DFT results

According to DFT-LDA, hexagonal BaY (P-6m2) has a DOS within ~0.2 eV of EF of 1.586 states/eV per atom and a ⟨vF⟩ of 2.468 10⁵ m/s. According to DFT-LDA, hexagonal Ba3Y (P-6m2) (remark: doubtful) has a ⟨vF⟩ of 2.114 10⁵ m/s. At the GGA-PBEsol level, orthorhombic RbKBr2F2 (Cmcm) (remark: doubtful) shows a reciprocal of the direction-averaged inverse hole effective mass of 1.893 m_e. At the GGA-PBEsol level, CsAcF4 (P4/mmm) (+3% uniaxial strain along [001]) shows a static k value of 8.1. At the WC level, tetragonal TiTa3 (P4/nmm) shows a DOS within ~0.2 eV of EF of 1.631 states/eV per atom. At the PET-OMAD-S (machine-learned potential) level, CuInGa4S8 (P-42m) shows an elastic tensor component C44 of 31.62 GPa, a polycrystalline Poisson's ratio ν (Hill average) of 0.276, a longitudinal wave speed cL in a polycrystal of 4.400 km/s, an isotropic aggregate VS of 2.447 km/s and a Debye temperature derived from elastic moduli of 295.1 K. At the r2SCAN meta-GGA level, hexagonal V2N shows a DOS within ~0.4 eV of EF of 0.576 states/eV per atom and a highest phonon frequency at q = 0 for the cell used in the calculation of 672.5 cm-1. According to optB88-vdW, cubic MgSc3O (Pm-3m) (under +4.5% shear between [110] and [001]) has a DOS within ~0.2 eV of EF of 0.567 states/eV per atom, a strain energy of 8.222 meV/atom and a τ_shear of 3.165 GPa. According to N12-SX, cubic Al4N3P (P-43m) (ε_biax = +1.5% in the (001) plane) has a calculated band-gap energy of 0.47 eV. According to HSE06 hybrid DFT, tetragonal InGa2AlP4 (P-4m2) (ε_biax = +0.5% in the (001) plane) has a calculated band-gap energy of 2.15 eV. According to GGA-PBEsol, rhombohedral InAl2BSb4 (R3m) has a bulk modulus K of 55 GPa. At the DFT-LDA level, tetragonal Ca2PtGaN (P4/mmm) shows a DOS within ~0.2 eV of EF of 0.639 states/eV per atom. According to DFT-LDA, tetragonal HfTa2W3C6 (P4/mmm) (remark: doubtful: it includes the strain energy of another functional's geometry) has a ΔEf of -0.30 eV per atom. At the r2SCAN meta-GGA level, tetragonal CdAgCu (I4mm) shows an electrical resistivity at 300 K of 4.7 μΩ cm. According to GGA-PBEsol, rhombohedral CaZn3SeTe3 (R3m) (ε_biax = +0.8% in the (0001) plane) has a cell volume per atom of 29.8 Å3/atom. According to GGA-PBEsol, hexagonal SrSn5 (P6/mmm) has a lowest optical phonon frequency at Γ (imaginary shown as negative) of 38.84 cm-1. At the r2SCAN meta-GGA level, rutile-type ZrO2 shows a lowest optical phonon frequency at Γ (imaginary shown as negative) of 119.8 cm-1, a directionally averaged lattice thermal conductivity κL at 300 K of 18.28 W/m·K, a κL (⊥ c, 300 K) of 16.15 W/m·K, a c-axis κ_lat at 300 K of 22.53 W/m·K and an isotopically pure lattice thermal conductivity κ_pure at 300 K, averaged over x, y and z of 18.54 W/m·K. Experiment gives ZrO2 (cubic, Fm-3m) a thermal conductivity of 2 W/(m K) (ceramic). Experiment gives ZrO2 (phase not stated) a thermal conductivity of 2 W/(m K) (ceramic, stabilised). At the HSE06 hybrid DFT level, In2Al2P3As (P-4m2) (+3% uniaxial strain along [110]) shows a lowest optical phonon frequency at Γ (imaginary shown as negative) of 55.90 cm-1. According to GGA-PBEsol, orthorhombic PtCu3 (Pmmm) has a DOS within ~0.2 eV of EF of 0.359 states/eV per atom, a ⟨vF⟩ of 6.634 10⁵ m/s, an isotropic shear modulus μ (Hill approximation) of 63.41 GPa, an isotropic Young's modulus in the Voigt–Reuss–Hill (VRH) scheme of 171.4 GPa, a polycrystalline Poisson's ratio ν (Hill average) of 0.352 and a longitudinal wave speed cL in a polycrystal of 4.631 km/s. According to WC, tetragonal Cu2ZnGeTe4 (I-42m) (+1.5% [100] uniaxial strain) has a lowest optical phonon frequency at Γ (imaginary shown as negative) of 44.04 cm-1. According to HSE06 hybrid DFT, Lu6Al2O (Fm-3m) has a polycrystalline Poisson's ratio ν (Hill average) of 0.225, a longitudinal wave speed cL in a polycrystal of 3.792 km/s, an isotropic aggregate VS of 2.260 km/s and a Debye temperature derived from elastic moduli of 263.1 K. According to MACE-MPA-0 (machine-learned potential), rhombohedral LaIrH6 (R-3m) (ε_biax = +2.4% in the (11-20) plane) has a cell volume per atom of 9.9 Å3/atom. At the SOGGA level, YScO3 (R3c) shows a ΔEf of -3.57 eV per atom. According to r2SCAN meta-GGA, orthorhombic In5As2Sb3 (Imm2) has a length of lattice vector a of 4.514 Å, a lattice parameter b of 22.59 Å, a c-axis length of 6.357 Å, a mass per unit volume of 5.581 g/cm^3, a ⟨dNN⟩ of 2.719 Å and a minimum distance from In to its nearest neighbors of 2.656 Å. According to WC, rhombohedral Rb3LaCl6 (R-3) has a bulk modulus K of 15 GPa. At the DFT-LDA level, orthorhombic Rb2PdO2 (Immm) shows an average electron effective mass of 1.72 m_e. At the DFT-LDA level, Bi3AsO4F4 (P1) (remark: doubtful) shows a reciprocal of the direction-averaged inverse hole effective mass of 0.909 m_e. At the DFT-LDA level, orthorhombic Sc2Te3 (Immm) shows a lowest optical phonon frequency at Γ (imaginary shown as negative) of 56.64 cm-1. At the HSE06 hybrid DFT level, Rb2LiBi (Cmcm) shows a length of lattice vector a of 11.26 Å, a lattice parameter b of 8.926 Å, a c-axis length of 6.628 Å, a mass per unit volume of 3.857 g/cm^3, a ⟨dNN⟩ of 3.272 Å and a minimum distance from Bi to its nearest neighbors of 2.752 Å. According to PET-OMAD-S (machine-learned potential), tetragonal In4AlPAs4 (I-4m2) has a ΔEf of -0.24 eV per atom. According to GGA-PBEsol, Al4P3As (R-3m) has a bulk modulus K of 102 GPa. According to DFT-LDA, cubic TiNH (F-43m) (under +4.5% shear between [001] and [110]) has a lowest optical phonon frequency at Γ (imaginary shown as negative) of 202.2 cm-1.